DFT results

Task: estimate the transition-state theory on ωB97M-V//r2SCAN+rVV10 result for the reaction [C2H2N3]* + Ru(tmm)(CO)3 → [C2H2N3]Ru(tmm)(CO)2* + CO (Ru(tmm)(CO)3 = tricarbonyl(trimethylenemethane)ruthenium) at a full inhibitor layer of 1,2,4-triazole (bound by triazole + OH* → C2H2N3* + H2O; 3.4 per nm²), less one molecule per cell, on amorphous SiO2 with 4.1 OH per nm² (1.45 nm² cell, gas at 10 Pa) (remark: not checked against measurements; from a constrained structure, not a true saddle; one patch of a glass that a learned potential made; the slab has a lower form; with estimated vibrations).
Answer: base-10 logarithm of the per-site net rate in s⁻¹ at 150 °C, assuming no competing reactions -17.6, base-10 logarithm of the per-site net rate in s⁻¹ at 250 °C, assuming no competing reactions -14.4 and base-10 logarithm of the per-site net rate in s⁻¹ at 350 °C, assuming no competing reactions -12.2